r2SCAN+rVV10 predicts that MoO2Cl2 adsorbed on a full inhibitor layer of butyltrihydroxysilane (bound by Si(nBu)(OH)3 + OH* → SiC4H11O3* + H2O; 3.6 per nm²) on OH-terminated amorphous Al2O3 (7.2 OH nm⁻²) (1.11 nm² cell) (remark: one patch of a glass that a learned potential made; the slab has a lower form) has a shortest distance from the molecule's Mo to an inhibitor's O of 2.22 Å, a z(Mo, precursor) − z(top heavy atom, undisturbed layer) of -2.5 Å and a net Bader charge on the adsorbed molecule of -0.11 e.
r2SCAN predicts that V_O with NH added, near the amorphous Al2O3/amorphous In3GaZn2O8 interface (0.4 Å into the amorphous In3GaZn2O8 from interface 1) (remark: one site in one model; this method missed its lab check) has a relaxed N-H bond length, charge +3 of 1.029 Å, a harmonic N-H stretch wavenumber, charge state +3 of 3293 1/cm, a N-H stretch wavenumber with anharmonic correction, charge +3 of 3121 1/cm, a harmonic N-D bond-stretching wavenumber, charge state q = +3 of 2406 1/cm and an anharmonic N-D stretch wavenumber at charge state +3 of 2314 1/cm.
rev-vdW-DF2 gives solid Mn(C5H5)(CO)3 (molecular crystal, space group P21/c, 4 formula units per primitive cell) (remark: this method missed its lab check on differences between like compounds; probably too high, as the crystal has no thermal expansion or disorder; a very soft mode may overstate the entropy and pressure) an entropy of sublimation at 298 K and 1 bar of 190 J/(mol K).
rev-vdW-DF2 predicts that boron ad-atom on a single freestanding sheet of 2H-phase WS2 (remark: such values missed their lab check) has a (2+/+) charge transition level above the VBM of -0.72 eV, a (2+/+) charge transition level below the CBM of 2.59 eV and a (+2/+1) transition level referenced to vacuum of -6.65 eV.
RPBE gives CF on an initially clean (100) surface of TiN (coverage 0.86 per nm², reacted: split into C (on N and Ti) and F (on Ti), 1 C-F bond opened) (remark: the same calculation in r2SCAN+rVV10 missed its lab check; other products may be lower) a reactive chemisorption energy, gas-phase reference (negative = exothermic) of -4.25 eV.
ωB97M-V//ωB97X-D3(BJ) predicts that the splitting of a free OsO2F molecule into neutral OsO2 and F fragments (remark: not checked against measurements) has a bond strength (BDE, 0 K) of 5.02 eV.
PBEsol on r2SCAN geometries gives the coherent twin interface on the (111) plane in cadmium telluride (F-43m) (a rotation twin, with 10×10²⁰ free holes per cm³) (remark: not checked against measurements) a planar fault energy of 6.7 mJ/m².
r2SCAN-D4//PBE0-D3(BJ) gives the gas-phase reaction Fe(C2Me2)(CO)4 → Fe(C2Me2)(CO)3 + CO (C2Me2: 2-butyne) (remark: this method missed its lab check) a bond strength as the dissociation enthalpy at T = 298 K of 82.7 kJ/mol.
optB88-vdW//rev-vdW-DF2 gives layer of B adatoms on the (110) surface of Mo (1.12 nm² cell) a mean energy of formation per adsorbate from BH3(g) and H2(g) at 0.9 per nm² of -0.84 eV, a mean energy of formation per adsorbate from BH3(g) and H2(g) at 5.3 per nm² of -1.29 eV, a mean energy of formation per adsorbate from BH3(g) and H2(g) at 10.7 per nm² of -1.28 eV, a mean energy of formation per adsorbate from BH3(g) and H2(g) at 22.3 per nm² of -1.24 eV and a mean energy of formation per adsorbate from BH3(g) and H2(g) at 23.2 per nm² of -1.24 eV.
ωB97M-V//ωB97X-D3(BJ) gives dissociative electron capture by gaseous CHI2 to give CI2⁻ and atomic hydrogen (remark: not checked against measurements) a thermochemical threshold E_th(0 K) of 1.72 eV.
RPBE//rev-vdW-DF2 gives F-precovered Ru(0001) (7.9 F per nm²) with adsorbed HCN (1.02 nm² cell) (remark: the same calculation in rev-vdW-DF2 missed its lab check on clean surfaces) an adsorption energy E_ads (negative = bound) of -0.27 eV and a change in adsorption energy relative to the clean surface (positive = weaker binding) of 0.95 eV.
DD-r2SCAN gives the Be_i defect in diamond cubic silicon (Fd-3m) (in its lowest form at each charge) an elastic dipole P at charge +2, Fermi level at the valence band maximum, with P_ij = P δ_ij (positive for expansion of the host) of 2.4 eV.
r2SCAN gives the 13 O atoms (those within 4 Å of the defect) at an O vacancy (charge 0; the missing O was bonded to 1 In and 2 Ga; nearest metals In at 1.6 Å, Ga at 1.7 Å, Ga at 2.9 Å, In at 3.1 Å and Zn at 3.4 Å) in a-InGaZnO (In:Ga:Zn = 1:2:1) (remark: not checked against measurements; a learned potential made the glass; includes a lasting rearrangement of the glass) a mean initial-state ΔE_B(O 1s) relative to the same atoms with no defect of -0.19 eV.
LAK gives tetragonal TiIr (r2SCAN structure) (remark: the lattice has imaginary phonons at 295 K in one or more functionals) an a-axis ρ₀λ figure of merit in the constant-mean-free-path approximation of 9.02 ×10⁻¹⁶ Ω m², a ρ₀λ product along c (constant mean free path approximation) of 5.42 ×10⁻¹⁶ Ω m² and a ρλ product (constant mean free path, from the direction-averaged conductivity) of 7.39 ×10⁻¹⁶ Ω m².
r2SCAN+rVV10 gives the etch step (*O)2SiF(OH) + HF(g) + H2O(g) → (*O)SiF2(OH) + *OH + H2O(g) (HF breaking the Si-O back bond, with H2O as the proton's relay) on α-quartz SiO2(0001) with 9.7 OH per nm², all in geminal Si(OH)2 pairs (1.44 nm² cell) (remark: the saddle covers only a later part of the step) a zero-point energy correction to the activation barrier, relative to the adsorbed state of 0.05 eV and a difference in zero-point vibrational energy between the transition state and the separated reactants of 0.23 eV.
PBE0-D3(BJ) gives the gas-phase reaction InH2(SH) → InH + H2S (remark: not checked against measurements) a ΔH(298 K) of reaction of 101.3 kJ/mol and a ΔS of reaction at T = 298 K and p = 1 bar of 123 J/(mol K).
r2SCAN+rVV10 predicts that Ge-doped rutile TiO2 (1 Ge replacing Ti in 8 formula units) ((110) film clamped to the lattice of RuO2, space group Cm) (remark: not checked against measurements; for one orientation of the dopants) has a normalised weight w_O at the valence band edge of 1, a Ti-projected weight of the conduction band edge of 0.90 and an O-projected weight of the conduction band edge of 0.07.
rev-vdW-DF2 predicts that Al(N(CH3)2)F* → AlF* + N(CH3)2* on the Al-terminated Al3Ta(110) surface (remark: this method puts whole depositions too far uphill) has an energy of reaction with all species adsorbed separately of 0.65 eV.
r2SCAN-D4//ωB97X-D3(BJ) predicts that gaseous ReO2Cl (name: chlorodioxorhenium) has an E_el(S = 1) − E_el(S = 0) of 0.31 eV.
ωB97X-D3(BJ) gives gaseous MoCp2(NH2)2⁻ (doublet, anion of: diamidobis(cyclopentadienyl)molybdenum) (remark: a ground state's spin is unsure) an angle N-Mo-N of 77 °.
transition-state theory on HSE06-D3(BJ)//r2SCAN+rVV10 gives RuO4 adsorbed on amorphous HfO2 with 6.7 OH per nm² (1.19 nm² cell, gas at 10 Pa) (remark: not checked against measurements; a structure isn't fully relaxed; one patch of a glass that a learned potential made) a log10(equilibrium coverage) of the molecularly adsorbed species at 250 °C, as a fraction of sites and with reactions neglected of -5.3.
r2SCAN+rVV10//rev-vdW-DF2 predicts that adsorbed B2 on Al-terminated θ-CuAl2(001) (remark: the same calculation in rev-vdW-DF2 missed its lab check) has a formation energy referenced to gas-phase BH3 and H2 of -0.82 eV.
DD-r2SCAN predicts that the Ge_N defect in wurtzite aluminum nitride (P63mc) (net spin 1 μB at charge 0 and 0 μB at charge -1) has a (0/-) charge transition level above the VBM of 3.47 eV and a (0/-) charge transition level below the CBM of 3.18 eV.
harmonic transition-state theory on RPBE//rev-vdW-DF2 gives the decomposition of surface-bound C2H6 to 2 surface-bound CH3 fragments on the Rh(111) facet a common logarithm of the rate constant of the back reaction in s⁻¹ per site, at 300 °C and unit coverages of -0.3 and a log10 of the reactive sticking probability at 300 °C of -24.1.